We ran WC on NiGe4 in P3_121, no. 152 (biaxially strained by +1% in the (0001) plane) and found that its density of states within about 0.4 eV of the Fermi energy is 0.381 states/eV per atom.

When Cu6MoO8 in Pm-3, no. 200 is calculated with optB88-vdW, the density of states within about 0.4 eV of the Fermi energy is 0.729 states/eV per atom.

When Ti5Pb3 in P6_3/mcm, no. 193 is calculated with rev-vdW-DF2, the density of states within about 0.4 eV of the Fermi energy is 1.082 states/eV per atom.

When Ta4Al2CN in P-31m, no. 162 is calculated with r2SCAN meta-GGA, the density of states within about 0.4 eV of the Fermi energy is 0.334 states/eV per atom and the ΔE relative to the P-3m1 configuration is 6.367 meV per atom.

When Rh4Ni3PtGe4 in P-43m, no. 215 (9 GPa) is calculated with r2SCAN+SOC, the density of states within about 0.4 eV of the Fermi energy is 0.414 states/eV per atom.

When TaNbCN in P-1, no. 2 is calculated with MS-PBEl, the density of states within about 0.4 eV of the Fermi energy is 0.294 states/eV per atom.

We ran SCAN on MoWN2 in P-6m2 (at 20 GPa) and found that its density of states within about 0.4 eV of the Fermi energy is 0.501 states/eV per atom.

When Nb3MoSe2Te6 in P3m1, no. 156 ([1-100] axis strained uniaxially by -1%) is calculated with r2SCAN-L, the density of states within about 0.4 eV of the Fermi energy is 0.679 states/eV per atom.